* Ca2Cu2Ge (C2/c, #15): r2SCAN real part of the dielectric function at 633 nm -4.9, imaginary part of the relative permittivity at 633 nm 19
* Y2ZrRh3 (P-3m1, #164): r2SCAN real part of the dielectric function at 633 nm -1.7, imaginary part of the relative permittivity at 633 nm 13
* Ag2GaAl (Pmm2, #25): r2SCAN real part of the dielectric function at 633 nm -21, imaginary part of the relative permittivity at 633 nm 24
* NbPt9Cu2 (P4/mmm, #123): r2SCAN real part of the dielectric function at 633 nm -13, imaginary part of the relative permittivity at 633 nm 39
* Hf2Ni6Al (P-3m1, #164): r2SCAN real part of the dielectric function at 633 nm -4.6, imaginary part of the relative permittivity at 633 nm 24
* Pd3Cd2In2 (R-3m, #166): r2SCAN real part of the dielectric function at 633 nm -13, imaginary part of the relative permittivity at 633 nm 6.2
* Zr7In (Fm-3m, #225): r2SCAN real part of the dielectric function at 633 nm -5.5, imaginary part of the relative permittivity at 633 nm 13
* La2PdPt4Al3 (P-4m2, #115): r2SCAN real part of the dielectric function at 633 nm -6.2, imaginary part of the relative permittivity at 633 nm 16
* CaAl (Cmcm, #63): r2SCAN real part of the dielectric function at 633 nm -5.0, imaginary part of the relative permittivity at 633 nm 14
* Ca2Au4ZnSi3 (P-4m2): r2SCAN real part of the dielectric function at 633 nm -2.8, imaginary part of the relative permittivity at 633 nm 14
* HfFe3B2 (P6/mmm, #191): r2SCAN real part of the dielectric function at 633 nm -0.48, imaginary part of the relative permittivity at 633 nm 22
* Y6In2BO (Fm-3m, #225): r2SCAN real part of the dielectric function at 633 nm 7.9, imaginary part of the relative permittivity at 633 nm 17
* GdRu2Ge2 (I4/mmm): r2SCAN real part of the dielectric function at 633 nm 4.8, imaginary part of the relative permittivity at 633 nm 17
* Y2Pt6Si (C2/m, #12): r2SCAN real part of the dielectric function at 633 nm -1.8, imaginary part of the relative permittivity at 633 nm 24
* Ti3Si (Pmmn, #59): r2SCAN real part of the dielectric function at 633 nm 1.1, imaginary part of the relative permittivity at 633 nm 24
* ScMgRhIn3 (Pmma, #51): r2SCAN real part of the dielectric function at 633 nm -1.4, imaginary part of the relative permittivity at 633 nm 30